DFT results

* Sc5Ru4Ga [No. 123], (110) surface plane, t_film = 9.1 Å: vdW-DF2 (remark: doubtful: it includes the strain energy of another functional's geometry) γ_surf 1.47 J m-2
* Sr4PbS5 [No. 87], (110) surface plane, t_film = 13.3 Å: DFT-HSE06 theoretical energy gap 3.17 eV
* Pt6Ni2Al [No. 12], (001) surface plane, t_film = 7.7 Å: DFT-r2SCAN γ_surf 2.31 J m-2
* In3GaAs4 [Pmm2], neutral Ga interstitial, 32-atom cell, from the pure elements: vdW-DF-cx (remark: doubtful: it includes the strain energy of another functional's geometry) ΔEf 2.28 eV
* Hf6Si2P [No. 157], neutral vacancy on the Si sublattice, 54 atoms per supercell: DFT-r2SCAN electronic DOS in a window of about ±0.4 eV centered on the Fermi energy 0.397 states/eV per atom
* Au2Ag7Sn3 [No. 38], Li-for-Au substitution, 1 out of 6: DFT-r2SCAN (remark: doubtful) electronic DOS in a window of about ±0.4 eV centered on the Fermi energy 0.301 states/eV per atom
* VSnS4 [No. 31]: rVV10 net magnetization 0.12 μ_B/atom
* Ti4Al5 [No. 139], neutral vacancy on the Al sublattice (next to 6 Al and 6 Ti), 27 atoms per supercell: DFT-r2SCAN mean radial displacement of the defect's first coordination shell (positive outward) 0.007 Å, maximum host-atom displacement 0.045 Å
* AgIn [No. 191], (10-10) surface plane, t_film = 18.1 Å: r2SCAN+SOC electronic DOS in a window of about ±0.2 eV centered on the Fermi energy 0.383 states/eV per atom
* Hf6NS [No. 163], neutral vacancy on the S sublattice, 32 atoms per supercell: DFT-r2SCAN electronic DOS in a window of about ±0.4 eV centered on the Fermi energy 0.531 states/eV per atom
* Cu2HgSnTe4 [No. 121], Ag-for-Cu substitution, 1 out of 8: DFT-PBEsol substitution energy E_sub 0.08 eV
* NaCuC2 [No. 123], (110) surface plane, t_film = 10.5 Å: HISS E_vac − E_VBM 6.39 eV
* Sr6Hg4Sn3Ge [No. 5]: DFT-r2SCAN (remark: doubtful: it includes the strain energy of another functional's geometry) formation enthalpy -0.61 eV atom⁻¹
* Hf4ZrN4 [No. 87]: DFT-HSE06 electronic DOS in a window of about ±0.4 eV centered on the Fermi energy 0.310 states/eV per atom
* Pd2Cu2Sn [No. 12], (110) surface plane, t_film = 10.1 Å: mBEEF (remark: doubtful: it includes the strain energy of another functional's geometry) γ_surf 1.30 J m-2
* Zr2NbIn [P4/mmm], (110) surface, 12.4 Å film: DFT-r2SCAN electronic DOS in a window of about ±0.2 eV centered on the Fermi energy 1.104 states/eV per atom
* KMgSbBr4Cl2 [C2]: WC formation enthalpy -1.38 eV atom⁻¹
* Ir3Rh [P63/mmc], (0001) surface, 4.4 Å film: DFT-r2SCAN γ_surf 2.33 J m-2
* NaHgPS4 [No. 82], (100) surface plane, t_film = 12.7 Å: DFT (LDA) (remark: doubtful: the cells may differ in a second way, such as a distortion that only some of them made, so their differences needn't come from the stated change) electron affinity 3.37 eV
* Cu2In2Sb [No. 12], (100) surface plane, t_film = 8.6 Å: DFT (LDA) theoretical energy gap 0.00 eV
* La8GeSe7 [No. 139], neutral vacancy on the La sublattice (site 3 of 3), 32 atoms per supercell: DFT-HSE06 electronic DOS in a window of about ±0.4 eV centered on the Fermi energy 0.378 states/eV per atom
* UPdCu4 [F-43m], neutral Pd vacancy, 24-atom cell, from the pure elements: r2SCAN+rVV10 (remark: doubtful: it includes the strain energy of another functional's geometry) ΔEf 2.92 eV
* Ba2ScTiO6 [No. 225], neutral vacancy on the Ba sublattice, 30-site supercell, all Δμ = 0 relative to the elemental phases: MACE-MPA-0 (machine-learned potential) ΔEf 8.40 eV
* Zr3PtNi2Zn3 [No. 189]: SevenNet-0 (machine-learned potential) Voigt–Reuss–Hill shear modulus 21.69 GPa, E_Hill 61.87 GPa, second-order elastic constant C11 171.5 GPa, second-order elastic constant C12 132.9 GPa, second-order elastic constant C13 128.8 GPa, second-order elastic constant C33 146.7 GPa